Calculated properties

Crystal  Space group  System  Theory  Remark  Result
OH on Se's site in free-standing monolayer PdSe2 (pentagonal)  -  -  r2SCAN+rVV10  -  most stable charge with Fermi level in mid gap 0.00 e
Rh/Ru/Rh sandwich with fcc (111) leads and a 2-plane hcp Ru(0001) spacer  -  ordered from bottom to top, strained by ≤ 0.4%, parallel close-packed rows, top and bottom leads aligned  RPBE  the same calculation in r2SCAN missed its lab check; an idealized interface  work of adhesion (between the Ru and the upper Rh) 4.29 J/m²
polar Pca2_1 Hf0.5Zr0.5O2(001) slab between the (110) faces of two molybdenum electrodes shorted together  -  8 cation planes thick, ordered alloy, bcc Mo strained to fit the film, abrupt single-domain model, polarization counted from cubic fluorite, polarized from bottom to top, with one O vacancy between cation planes 1 and 2 from the bottom, on a site that is fourfold in the bulk, one per 79 Å², neutral cell, planes counted from the interface that the polarization points away from  r2SCAN+rVV10  not checked against measurements; the defect is spread over several sites  density of states at the Fermi level in cation plane 1 0.13 per eV per cation; density of states at the Fermi level in cation plane 2 0.0093 per eV per cation; density of states at the Fermi level in cation plane 3 0.00070 per eV per cation; density of states at the Fermi level in cation plane 4 4.8e-05 per eV per cation; density of states at the Fermi level in cation plane 5 5.9e-05 per eV per cation; density of states at the Fermi level in cation plane 6 0.00069 per eV per cation
Si(NCO)4 on unpassivated, bare Cu(111)  -  undissociated, 1.14 molecules/nm²  rev-vdW-DF2  the same calculation in r2SCAN+rVV10 missed its lab check  adsorption energy (negative if bound) -0.56 eV
α-cristobalite SiO2(101) with 4.9 single silanols per nm²  -  reaction O-Si(OEt)3* + H → O-Si(OEt)2(OCHMe)* + H2 (hydrogen abstraction by a radical; following O-H* + Si(OEt)4 → O-Si(OEt)3* + EtOH; the grafted Si is bonded to one O of the surface), 1.63 nm² cell  transition-state theory on RPBE//r2SCAN+rVV10  not checked against measurements  log10 of the rate of crossing the barrier in s⁻¹ (from the gas at 1 Torr, per free site, 100 °C) 4.9; log10 of the rate of crossing the barrier in s⁻¹ (from the gas at 1 Torr, per free site, 200 °C) 5.1; log10 of the rate of crossing the barrier in s⁻¹ (from the gas at 1 Torr, per free site, 300 °C) 5.2; log10 of the rate of crossing the barrier in s⁻¹ (from the gas at 1 Torr, per free site, 400 °C) 5.3
bare TiN(100)  -  C atom (in C8H10O2Ru; bonded to 2 H, C and Ru; one of 2 alike) of the adsorbed product of the step Ru(dmbd)(CO)3 → Ru(dmbd)(CO)2* + CO* (dmbd = 2,3-dimethylbutadiene), coverage 0.86 per nm²  PBEsol ΔSCF on r2SCAN+rVV10 geometries  not checked against measurements; the product may have lower forms; the hole is probably overscreened in this small cell; a charge-transfer final state, so the main line may lie higher  core-level C 1s binding-energy shift (relative to C bonded to 2 H, C and Ru in gaseous Ru(dmbd)(CO)3, after adding the adsorbate-free surface's work function) -3.05 eV
Co interstitial within a freestanding 2H-MoTe2 monolayer  -  -  DFT-HSE06  such sites, shapes and spins missed their lab check  net spin moment (charge +2) 3 μB; distance from the Co atom to its nearest neighbour, Mo (charge +2) 2.39 Å; Bader charge of the Co atom (charge +2) 0.05 e; net spin moment (charge +1) 2 μB; distance from the Co atom to its nearest neighbour, Mo (charge +1) 2.36 Å; Bader charge of the Co atom (charge +1) 0.07 e
Zr–N hydrolysis step in wet etching of surface-oxidized zirconium nitride by pure water (Zr(OH)3-NHZr(OH)3 cluster)  -  neat H₂O, hydrolytic route, 3 added explicit H₂O  PBE0-D3(BJ)/SMD//B3LYP-D4  this method missed its lab check; the change with temperature is unreliable; rough, as its top isn't a saddle; the metal has fewer neighbors than in many solids, so may react far more easily than its film; the metal may hold too few waters; ωB97M-V's barriers on metals are below measured ones; forms with a further bridge, which can be much lower, were left out  log10 of the Eyring rate per bond in s⁻¹ (80 °C, in pure water) 7.3; log10 of the Eyring rate per bond in s⁻¹ (160 °C, in pure water) 8.6
beta-Si3N4  -  Zn at the Si position, net spin moment: 2 μB for charge 0, 1 μB for charge -1  DD-r2SCAN  -  transition level above valence band (0/-1) 1.22 eV; transition level below conduction band (0/-1) 5.73 eV
reaction NiCp2(g) + Si2H6(g) → NiSi2(s) + 2 CpH(g) + 2 H2(g)  -  -  rev-vdW-DF2  this method missed its lab check, putting depositions too far uphill  electronic reaction energy -2.46 eV; reaction free energy with each gas at 1 bar (200 °C) -3.44 eV; reaction free energy with each gas at 1 bar (300 °C) -3.65 eV; reaction free energy with each gas at 1 bar (400 °C) -3.85 eV
a parallel bilayer of SnS2 on ZrS2 in AbC BcA stacking  -  sites lettered from the bottom, anions in capitals, strained to a common lattice  HSE06-D3(BJ) on r2SCAN+rVV10 geometries  not checked against measurements; sensitive to the layer spacing, which this method didn't relax  energy relative to AbC AbC stacking 21.95 meV per unit cell
zinc-blende ZnS  F-43m  Na on Zn's site next to interstitial H, charge 0, C3v symmetry, local vibrational mode: the 8th highest of 8, 2-fold degenerate, in a phonon gap  DFT-r2SCAN  -  share of the mode's kinetic energy (on the defect's Na) 0.12; share of the mode's kinetic energy (on a Zn 2.81 Å from the defect's Na, the highest in share of 3 such) 0.06; share of the mode's kinetic energy (on an S 2.53 Å from the defect's Na, the highest in share of 3 such) 0.06; share of the mode's kinetic energy (on an S 2.53 Å from the defect's Na, the 2nd highest in share of 3 such) 0.06; share of the mode's kinetic energy (on an S 2.53 Å from the defect's Na, the 3rd highest in share of 3 such) 0.06; share of the mode's kinetic energy (on a Zn 2.81 Å from the defect's Na, the 2nd highest in share of 3 such) 0.06
amorphous InGaZnO4 (cooled at 270 K/ps)  -  Ga atom (bonded to 4 O; 3.48 Å from the defect) at interstitial H (charge -1; as a hydroxyl; nearest metals Ga at 2.2 Å, In at 2.6 Å, In at 2.6 Å, Zn at 2.9 Å and In at 3.4 Å)  DFT-r2SCAN  such values missed their lab check; a learned potential made the glass; it may ionize in a larger cell; metals trap two of the electrons, and in HSE06 such forms are almost never as stable as charge +1  quadrupole coupling C_Q of ⁷¹Ga -9.2 MHz; field-gradient asymmetry η 0.83
scandium- and vanadium-doped TiO2 anatase (1 Sc and 1 V in place of titanium in 16 formula units)  -  most favorable arrangement found, P1 symmetry, no external stress  HSE06 on r2SCAN+rVV10 geometries  not checked against measurements  theoretical band gap 3.44 eV
gaseous HfF(NH2)  -  name: amidofluorohafnium  ωB97M-V without VV10//ωB97X-D3(BJ)  not checked against measurements; the spin-orbit correction may lower a closed shell slightly too much  mean static electronic polarizability 12.3 Å³
amorphous Al2O3 with 7.2 OH/nm²  -  reaction O-H* + MoO2Cl2 → O-MoO2Cl* + HCl at a full inhibitor layer of ethanethiol (bound by EtSH + OH* → C2H5S* + H2O; 4.5 per nm²), A = 1.11 nm², P = 10 Pa  transition-state theory on r2SCAN+rVV10  not checked against measurements; an unconfirmed saddle; one patch of a glass that a learned potential made; the separated products may be too high; the slab has a lower form; with estimated vibrations  log10 of the net rate per site in s⁻¹, ignoring competing reactions (250 °C) -5.6; log10 of the net rate per site in s⁻¹, ignoring competing reactions (400 °C) -4.7; log10 of the net rate per site in s⁻¹, ignoring competing reactions (550 °C) -4.2
bare W(100)  -  one impact of a neutral 15 eV He atom, incident along the normal, on a line that passes 1.63 Å from W at the top and 1.06 Å from W 1.5 Å below the top, slab at 0 K, depths below the host's highest atom, negative above it  r2SCAN molecular dynamics  one trajectory, not a mean  kinetic energy of the projectile (at 16.3 fs) 5.88 eV; kinetic energy of the projectile (at 20 fs) 7.29 eV; kinetic energy of the projectile (at 23.6 fs) 1.40 eV; kinetic energy of the projectile (at 32.7 fs) 3.08 eV; kinetic energy of the projectile (at 69 fs) 1.65 eV; kinetic energy of the projectile (at 100.7 fs) 3.73 eV
splitting of chemisorbed AlH(CH3)2Br into adsorbed AlH(CH3)2 and a bromine adatom on Al-terminated Al3Ta(110)  -  -  optB88-vdW//rev-vdW-DF2  this method puts whole depositions too far uphill  reaction energy (each species adsorbed separately) -0.13 eV
In-Ga-Zn oxide (amorphous, 1:1:4 metal atomic ratio)  -  Ga atom (bonded to 4 O at 1.82 to 1.90 Å), quenched structure 4, no defects  LAK on r2SCAN geometries  such values missed their lab check; a learned potential made the glass  quadrupole coupling C_Q of ⁷¹Ga -18.6 MHz
amorphous SiCN:H with a hydrogen content of 39 at.% (simulation cell Si36N22C28H54)  -  one N2 molecule, deepest energy well in a single cell, centered 2.75 Å from the closest atom of the undisturbed matrix, with a closest contact of 2.65 Å between N and H  PBE0-D3(BJ) on r2SCAN+rVV10 geometries  not checked against measurements; the glass is a bond-switching model  solution energy (from the free gas, negative if bound) -0.26 eV
gas-phase reaction Hf(NCO)4 → Hf(NCO)3 + NCO  -  -  ωB97M-V//PBE0-D3(BJ)  not checked against measurements  bond dissociation enthalpy at 298 K 525.4 kJ/mol; Gibbs energy of reaction at 298 K and 1 bar 471 kJ/mol; Gibbs energy of reaction at 500 K and 1 bar 432 kJ/mol; Gibbs energy of reaction at 700 K and 1 bar 394 kJ/mol
the gas-phase dissociative ionization e⁻ + In(NEtMe)2 → In(NEtMe)⁺ + NEtMe + 2 e⁻  -  -  PBE0-D3(BJ)//ωB97X-D3(BJ)  not checked against measurements  thermochemical threshold energy at 0 K 7.30 eV
LaNi2AsN  Cmcm  r2SCAN structure, axes a < c < b  DFT-PBEsol  -  mean Fermi velocity 2.84 ×10⁵ m/s
gas-phase reaction e + Hf(OH)4 → OH⁺ + Hf(OH)3 + 2e  -  -  B2GP-PLYP-D3(BJ)//ωB97X-D3(BJ)  not checked against measurements  thermochemical threshold energy at 0 K 18.59 eV
gaseous TiCl3(OPh)  -  name: trichloro(phenoxo)titanium  B2GP-PLYP-D3(BJ)//ωB97X-D3(BJ)  not checked against measurements  vertical ionization energy 9.12 eV; adiabatic ionization energy 8.66 eV; vertical electron affinity 1.58 eV; adiabatic electron affinity 2.29 eV; anion vertical detachment energy 2.74 eV
the reaction tmm* + O* → CH2C(CH)CH2* + OH* on Ru(10-15)  -  tmm: trimethylenemethane  rev-vdW-DF2  -  C-H distance in the transition state (breaking bond) 1.48 Å; H-O distance in the transition state (forming bond) 1.30 Å; magnitude of the transition state's imaginary frequency (rigid slab) 1612 cm-1; net Bader charge on the adsorbate in the transition state -1.27 e; zero-point correction to the forward barrier -0.21 eV
first transition state in the aqueous cleavage of the Si-N bond of Si(OSiH3)2(OH)-NHSiH3 (a cluster model of silicon oxynitride) by HF  -  3 further explicit waters, etchant at 1 mol/L, associative path; at this point: Si-F forms and H transfer  ωB97M-V/SMD//B3LYP-D4  -  Si-N Wiberg bond order (bond to the leaving group) 0.79; intrinsic atomic orbital charge on the central Si 1.85 e; intrinsic atomic orbital charge on the leaving N -1.19 e; Si-F Wiberg bond order (forming bond) 0.22
amorphous HfO2 with no terminating surface groups  -  tetrakis(dimethylamido)hafnium adsorbed, A = 1.19 nm², P = 10 Pa  transition-state theory on HSE06-D3(BJ)//r2SCAN+rVV10  not checked against measurements; one patch of a glass that a learned potential made; the adsorbed molecule has a nearly broken bond  log10 of the equilibrium fractional coverage by the intact molecule, ignoring reactions (250 °C) 0.0
TiO2/HfO2 superlattice (rutile phase, (100) stacking)  -  1 and 1 cation planes in turn, stress-free, space group Cmm2, the ideal rutile cell's axes  r2SCAN+rVV10  not checked against measurements  lattice constant a 4.699 Å; lattice constant b 4.699 Å; lattice constant c 3.125 Å; volume per formula unit 34.49 Å³; largest deviation of a cell angle from 90° 1.2 degrees
gaseous NbO2Br  -  name: bromodioxoniobium  ωB97M-V//ωB97X-D3(BJ)  -  O 2p share of the orbital emptied by vertical ionization 97 %; root-mean-square radius of the orbital emptied by vertical ionization 1.6 Å
In-Ga-Zn oxide (amorphous, 2:1:1 metal atomic ratio)  -  O atom (bonded to 1 In, 2 Ga and 1 Zn at 1.90 to 2.27 Å), quenched structure 7, no defects  HSE06 on r2SCAN geometries  such values missed their lab check; a learned potential made the glass  quadrupole coupling C_Q of ¹⁷O 4.45 MHz
supported Ir_5 cluster on a single layer of WS2  -  putative global minimum, unreacted with the surface  DFT-PBEsol  the same calculation in r2SCAN+rVV10 missed its lab check  binding energy per atom against isolated adatoms (positive if bound) 1.62 eV; energy to detach one atom as an isolated adatom 2.53 eV; energy per atom relative to the bulk metal 3.02 eV; binding energy per atom against free atoms (positive if bound) 5.36 eV